clean m-HfO$_{2}$($\bar{1}$11), surface Hf atom (bonded to 6 O, and to N of the adsorbate; 1.3 Å below the adsorbate-free surface's top heavy atom) beside intact adsorbed NMe3, coverage 0.76 per nm² by PBEsol ΔSCF on r2SCAN+rVV10 geometries (remark: its lab check passed, but had no case like this; less sure for a transition metal in a compound) => Hf 4f7/2 chemical shift referenced to the substrate's own Hf 4f7/2 line 0.05 eV